First-principles data

formula	space group	functional	Ba 5p orbital occupancy per atom	occupied Ba 5p band center relative to the Fermi level [eV]	Pt 5d orbital occupancy per atom	occupied Pt 5d band center relative to the Fermi level [eV]	Al 3p orbital occupancy per atom	occupied Al 3p band center relative to the Fermi level [eV]
BaPt2AlSn	P21/m	r²SCAN	5.9	-13.40	9.2	-3.37	2.1	-3.28